DFT results

compound; symmetry; system; method; remark; result
interstitial La in a-SiCN:H with 39 at.% H; -; q = 0, average of the lowest-energy sites of the cells; r²SCAN; the glass is a bond-switching model; "Bader charge of La 1.59 e; net spin moment 1 μB"
interstitial La in amorphous Si₃N₄; -; charge state +1, averaged over cells; r²SCAN; "a learned potential made the glass; the guest binds to a flaw of the glass in some cells"; "Bader charge of La (at the start of migration) 2.07 e; net spin moment (at the start of migration) 0 μB; distance from La to its nearest atom (at the start of migration) 2.42 Å; strain energy of the glass (at the start of migration) 5.60 eV"
interstitial La in amorphous LaAlO₃; -; q = +2, average of the lowest-energy sites of the cells; r²SCAN; "a learned potential made the glass; charge or spin leaves the guest in some cells"; "Bader charge of La 2.07 e; net spin moment 1 μB"
interstitial La atom in organosilicate glass (SiCOH) with 25% CH₂ bridges; -; charge state +1, averaged over cells; r²SCAN; "the glass is a bond-switching model; a saddle is unconfirmed"; "Bader charge of La (at the transition state of migration) 1.82 e; net spin moment (at the transition state of migration) 0 μB; distance from La to its nearest atom (at the transition state of migration) 2.30 Å; strain energy of the glass (at the transition state of migration) 5.63 eV"
hexagonal La2O3; P-3m1; C on La's site, charge +1, on the O site with 4 La at 2.37 to 2.45 Å; r²SCAN; -; "Bader charge of La (mean over 3 atoms 4.5 Å from the defect's centre) 2.10 e; Bader charge of O (mean over 3 atoms 4.7 Å from the defect's centre) -1.40 e; Bader charge of O (mean over 2 atoms 5.6 Å from the defect's centre) -1.44 e"
interstitial La in amorphous Ta₂O₅; -; q = +3, average of the lowest-energy sites of the cells; r²SCAN; a learned potential made the glass; "Bader charge of La 2.27 e; net spin moment 0 μB"
interstitial La in amorphous Ru₅₀Ta₅₀; -; largest interstitial voids as initial sites, relaxed, arithmetic mean over sites; r²SCAN; a learned potential made the glass; "Bader charge of La (at the easiest hop's saddle) 0.85 e; Bader volume of La (at the easiest hop's saddle) 18.6 Å³; magnetic moment of La (at the easiest hop's saddle) 0.0 μB; distance from La to its nearest atom (at the easiest hop's saddle) 2.51 Å"
La interstitial in a-SiOCN with 11% H; -; charge state +1, averaged over cells; r²SCAN; the glass is a bond-switching model; "Bader charge of La (at the transition state of migration) 2.20 e; net spin moment (at the transition state of migration) 0 μB; distance from La to its nearest atom (at the transition state of migration) 2.32 Å; strain energy of the glass (at the transition state of migration) 8.08 eV"
an extra La atom in amorphous SiBCN with 8% H; -; charge +3, mean over cells' lowest sites; r²SCAN; "the glass is a bond-switching model; the guest binds to a flaw of the glass in some cells"; "Bader charge of La 2.07 e; net spin moment 0 μB"
one La interstitial in carbon-doped oxide (SiCOH) with a methyl-to-Si ratio of 1/3; -; q = 0, average of the lowest-energy sites of the cells; r²SCAN; the glass is a bond-switching model; "Bader charge of La 2.06 e; net spin moment 1 μB"
interstitial La in amorphous Al₂O₃; -; q = +1, average of the lowest-energy sites of the cells; r²SCAN; "a learned potential made the glass; charge or spin leaves the guest in some cells"; "Bader charge of La 2.18 e; net spin moment 0 μB"
La_Ta substitutional defect in amorphous Ta₂N; -; site average; r²SCAN; a learned potential made the glass; "Bader charge of La 1.21 e; Bader volume of La 18.4 Å³; magnetic moment of La 0.0 μB; distance from La to its nearest atom 2.43 Å"
interstitial La in amorphous TiO₂; -; charge state +3, averaged over cells; r²SCAN; a learned potential made the glass; "Bader charge of La (at the start of migration) 2.26 e; net spin moment (at the start of migration) 0 μB; distance from La to its nearest atom (at the start of migration) 2.36 Å; strain energy of the glass (at the start of migration) 2.59 eV"